Simulation summary

compound  space group  case  functional  remark  γ_surf [J m-2]
TiSi2-type TiGe2(100) surface  -  t_film = 7.4 Å  revPBE  doubtful: it includes the strain energy of another functional's geometry  1.37
cubic AuSn2(111) surface  Fm-3m, cubic  t_film = 7.7 Å  r²SCAN+SOC  doubtful: it includes the strain energy of another functional's geometry  0.33
monoclinic AgIn(100) surface  C2/m, monoclinic  t_film = 14.3 Å  DFT-r2SCAN  doubtful: the cells may differ in a second way, such as a distortion that only some of them made, so their differences needn't come from the stated change  0.57
GaAl2PAs2  I-4m2  (100) surface, 8.0 Å film  RPBE  doubtful: it includes the strain energy of another functional's geometry  0.60
orthorhombic PdAu2(001) surface  Cmcm, orthorhombic  t_film = 6.2 Å  PET-OMat-S (machine-learned potential)  -  1.13
alpha-cristobalite GeO2(001) surface  P41212, tetragonal  t_film = 10.8 Å  DFT-r2SCAN  -  1.69
rhombohedral ScTlSe2(11-20) surface  R-3m, rhombohedral  t_film = 3.9 Å  LAK  doubtful: it includes the strain energy of another functional's geometry  0.29
orthorhombic PtPdGe2(010) surface  Pmn21, orthorhombic  t_film = 11.6 Å  DFT-PBE  -  1.26